DFT results

Se₂TeZn₃ (space group Cc), mobile electrons / HSE06 + spin-orbit coupling / S at carrier concentration 1e+18 cm⁻³ and T = 600 K -325 uV/K / S at carrier concentration 1e+19 cm⁻³ and T = 600 K -146 uV/K / S at carrier concentration 1e+20 cm⁻³ and T = 600 K -44 uV/K
AuCu₃S₂ (space group P1), hole transport / r²SCAN + spin-orbit coupling (remark: The undoped crystal's own electrons and holes change the coefficient by 10 μV/K or more up to 10¹⁸ per cm³ at 600 K and up to 10¹⁹ at 900 K, and the second set's often at heavier doping and lower temperature too. Those values, of which some even have their sign reversed, hang on the gap, and on giving electrons and holes the same relaxation time. r2SCAN usually makes a gap too narrow. HSE06 gives these bands a gap of 1.12 eV) / S at carrier concentration 1e+18 cm⁻³ and T = 600 K 360 uV/K / S at carrier concentration 1e+19 cm⁻³ and T = 600 K 342 uV/K / S at carrier concentration 1e+20 cm⁻³ and T = 600 K 166 uV/K / S at carrier concentration 1e+21 cm⁻³ and T = 600 K 85 uV/K
AuInO2 (space group R-3m), holes / r²SCAN + spin-orbit coupling (remark: The undoped crystal's own electrons and holes change the coefficient by 10 μV/K or more up to 10¹⁸ per cm³ at 300 K, up to 10²⁰ at 600 K and up to 10²⁰ at 900 K, and the second set's often at heavier doping and lower temperature too. Those values hang on the gap, and on giving electrons and holes the same relaxation time. r2SCAN usually makes a gap too narrow. HSE06 gives these bands a gap of 0.95 eV) / S at carrier concentration 1e+18 cm⁻³ and T = 600 K 32 uV/K / S at carrier concentration 1e+19 cm⁻³ and T = 600 K 123 uV/K / S at carrier concentration 1e+20 cm⁻³ and T = 600 K 333 uV/K / S at carrier concentration 1e+21 cm⁻³ and T = 600 K 184 uV/K
AuO₂Rb (space group Cmcm), mobile electrons / r²SCAN + spin-orbit coupling / S at carrier concentration 1e+18 cm⁻³ and T = 600 K -747 uV/K / S at carrier concentration 1e+19 cm⁻³ and T = 600 K -549 uV/K / S at carrier concentration 1e+20 cm⁻³ and T = 600 K -353 uV/K / S at carrier concentration 1e+21 cm⁻³ and T = 600 K -175 uV/K
Ca₆Se₅Te (space group C2/m), mobile electrons / HSE06 + spin-orbit coupling / S at carrier concentration 1e+18 cm⁻³ and T = 600 K -576 uV/K / S at carrier concentration 1e+19 cm⁻³ and T = 600 K -379 uV/K / S at carrier concentration 1e+20 cm⁻³ and T = 600 K -190 uV/K / S at carrier concentration 1e+21 cm⁻³ and T = 600 K -53 uV/K
CdDy₂Ge₂ (space group P4/mbm), mobile electrons / HSE06 / S at carrier concentration 1e+18 cm⁻³ and T = 600 K 1 uV/K / S at carrier concentration 1e+19 cm⁻³ and T = 600 K 1 uV/K / S at carrier concentration 1e+20 cm⁻³ and T = 600 K 1 uV/K / S at carrier concentration 1e+21 cm⁻³ and T = 600 K 3 uV/K
Ga₄SSe₃ (space group P6₃mc), mobile electrons / r²SCAN + spin-orbit coupling / S at carrier concentration 1e+18 cm⁻³ and T = 600 K -617 uV/K / S at carrier concentration 1e+19 cm⁻³ and T = 600 K -420 uV/K / S at carrier concentration 1e+20 cm⁻³ and T = 600 K -231 uV/K / S at carrier concentration 1e+21 cm⁻³ and T = 600 K -89 uV/K
CuOSY (space group P4/nmm), mobile electrons / HSE06 + spin-orbit coupling / S at carrier concentration 1e+18 cm⁻³ and T = 600 K -461 uV/K / S at carrier concentration 1e+19 cm⁻³ and T = 600 K -268 uV/K / S at carrier concentration 1e+20 cm⁻³ and T = 600 K -109 uV/K
HfO₄Zn₂ (space group C2/m), mobile electrons / r²SCAN + spin-orbit coupling / S at carrier concentration 1e+18 cm⁻³ and T = 600 K -456 uV/K / S at carrier concentration 1e+19 cm⁻³ and T = 600 K -262 uV/K / S at carrier concentration 1e+20 cm⁻³ and T = 600 K -99 uV/K
AgScCr2O8·2H2O (space group P-1), electrons / r²SCAN + spin-orbit coupling / S at carrier concentration 1e+18 cm⁻³ and T = 600 K -797 uV/K / S at carrier concentration 1e+19 cm⁻³ and T = 600 K -599 uV/K / S at carrier concentration 1e+20 cm⁻³ and T = 600 K -400 uV/K / S at carrier concentration 1e+21 cm⁻³ and T = 600 K -204 uV/K
Ca₃F₂O₁₂Ta₄ (space group R-3m), hole transport / HSE06 + spin-orbit coupling / S at carrier concentration 1e+18 cm⁻³ and T = 600 K 794 uV/K / S at carrier concentration 1e+19 cm⁻³ and T = 600 K 596 uV/K / S at carrier concentration 1e+20 cm⁻³ and T = 600 K 397 uV/K / S at carrier concentration 1e+21 cm⁻³ and T = 600 K 200 uV/K
Tl2HgSnTe4 (space group I-42m), electrons / HSE06 + spin-orbit coupling / S at carrier concentration 1e+18 cm⁻³ and T = 600 K -371 uV/K / S at carrier concentration 1e+19 cm⁻³ and T = 600 K -280 uV/K / S at carrier concentration 1e+20 cm⁻³ and T = 600 K -126 uV/K / S at carrier concentration 1e+21 cm⁻³ and T = 600 K -61 uV/K
S₂TeY₂ (space group Immm), hole transport / HSE06 + spin-orbit coupling / S at carrier concentration 1e+18 cm⁻³ and T = 600 K 651 uV/K / S at carrier concentration 1e+19 cm⁻³ and T = 600 K 455 uV/K / S at carrier concentration 1e+20 cm⁻³ and T = 600 K 274 uV/K / S at carrier concentration 1e+21 cm⁻³ and T = 600 K 130 uV/K
Ga₃O₇V (space group R3m), hole transport / r²SCAN + spin-orbit coupling / S at carrier concentration 1e+18 cm⁻³ and T = 600 K 789 uV/K / S at carrier concentration 1e+19 cm⁻³ and T = 600 K 590 uV/K / S at carrier concentration 1e+20 cm⁻³ and T = 600 K 393 uV/K / S at carrier concentration 1e+21 cm⁻³ and T = 600 K 202 uV/K
trigonal DyH₃, hole transport / r²SCAN + spin-orbit coupling (remark: The undoped crystal's own electrons and holes change the coefficient by 10 μV/K or more up to 10¹⁹ per cm³ at 300 K, up to 10¹⁹ at 600 K and up to 10²⁰ at 900 K, and the second set's often at heavier doping and lower temperature too. Those values hang on the gap, and on giving electrons and holes the same relaxation time. r2SCAN can close a real gap. In the DFT code and without spin-orbit coupling, HSE06 gives these bands a gap of 0.22 eV) / S at carrier concentration 1e+18 cm⁻³ and T = 600 K 16 uV/K / S at carrier concentration 1e+19 cm⁻³ and T = 600 K 47 uV/K / S at carrier concentration 1e+20 cm⁻³ and T = 600 K 88 uV/K
HfMgO₆Sc₂ (space group R3), hole transport / r²SCAN + spin-orbit coupling (remark: The holes are so heavy that they may hop rather than move in bands, which the calculation assumes) / S at carrier concentration 1e+18 cm⁻³ and T = 600 K 885 uV/K / S at carrier concentration 1e+19 cm⁻³ and T = 600 K 687 uV/K / S at carrier concentration 1e+20 cm⁻³ and T = 600 K 488 uV/K / S at carrier concentration 1e+21 cm⁻³ and T = 600 K 290 uV/K
CaCuSb (space group P63/mmc), electrons / HSE06 + spin-orbit coupling / S at carrier concentration 1e+18 cm⁻³ and T = 600 K -5 uV/K / S at carrier concentration 1e+19 cm⁻³ and T = 600 K -98 uV/K / S at carrier concentration 1e+20 cm⁻³ and T = 600 K -289 uV/K / S at carrier concentration 1e+21 cm⁻³ and T = 600 K -141 uV/K
Zn2TiF8 (space group C2/m), holes / HSE06 + spin-orbit coupling / S at carrier concentration 1e+18 cm⁻³ and T = 600 K 826 uV/K / S at carrier concentration 1e+19 cm⁻³ and T = 600 K 628 uV/K / S at carrier concentration 1e+20 cm⁻³ and T = 600 K 430 uV/K / S at carrier concentration 1e+21 cm⁻³ and T = 600 K 232 uV/K
RbZnBe3F9 (space group P-6c2), holes / r²SCAN + spin-orbit coupling (remark: The holes are so heavy that they may hop rather than move in bands, which the calculation assumes) / S at carrier concentration 1e+18 cm⁻³ and T = 600 K 846 uV/K / S at carrier concentration 1e+19 cm⁻³ and T = 600 K 647 uV/K / S at carrier concentration 1e+20 cm⁻³ and T = 600 K 448 uV/K / S at carrier concentration 1e+21 cm⁻³ and T = 600 K 247 uV/K
S₃SiTl₂ (space group P-1), hole transport / r²SCAN + spin-orbit coupling / S at carrier concentration 1e+18 cm⁻³ and T = 600 K 683 uV/K / S at carrier concentration 1e+19 cm⁻³ and T = 600 K 485 uV/K / S at carrier concentration 1e+20 cm⁻³ and T = 600 K 288 uV/K / S at carrier concentration 1e+21 cm⁻³ and T = 600 K 108 uV/K
GeSSe₃Zr (space group Cmc2₁), mobile electrons / r²SCAN + spin-orbit coupling (remark: The undoped crystal's own electrons and holes change the coefficient by 10 μV/K or more up to 10¹⁸ per cm³ at 900 K, and the second set's often at heavier doping and lower temperature too. Those values hang on the gap, and on giving electrons and holes the same relaxation time. r2SCAN usually makes a gap too narrow. HSE06 gives these bands a gap of 1.24 eV) / S at carrier concentration 1e+18 cm⁻³ and T = 600 K -641 uV/K / S at carrier concentration 1e+19 cm⁻³ and T = 600 K -444 uV/K / S at carrier concentration 1e+20 cm⁻³ and T = 600 K -252 uV/K / S at carrier concentration 1e+21 cm⁻³ and T = 600 K -82 uV/K
AlGaS₄Sr (space group P4/nbm), mobile electrons / r²SCAN + spin-orbit coupling / S at carrier concentration 1e+18 cm⁻³ and T = 600 K -475 uV/K / S at carrier concentration 1e+19 cm⁻³ and T = 600 K -280 uV/K / S at carrier concentration 1e+20 cm⁻³ and T = 600 K -114 uV/K
Mg2SnSiAs4 (space group I-4), holes / HSE06 + spin-orbit coupling / S at carrier concentration 1e+18 cm⁻³ and T = 600 K 623 uV/K / S at carrier concentration 1e+19 cm⁻³ and T = 600 K 427 uV/K / S at carrier concentration 1e+20 cm⁻³ and T = 600 K 243 uV/K / S at carrier concentration 1e+21 cm⁻³ and T = 600 K 102 uV/K
AgF₆Sb (space group Ia-3), mobile electrons / HSE06 + spin-orbit coupling / S at carrier concentration 1e+18 cm⁻³ and T = 600 K -509 uV/K / S at carrier concentration 1e+19 cm⁻³ and T = 600 K -313 uV/K / S at carrier concentration 1e+20 cm⁻³ and T = 600 K -134 uV/K